formula, symmetry, system, functional, density of states N(E) averaged over approximately EF ± 0.2 eV [states/eV per atom]
Ti4VCrC4, C2/m, -3.6% biaxial strain in the (001) plane, r²SCAN, 0.466
TiNbSi4, Amm2, -, GGA-PBE, 0.415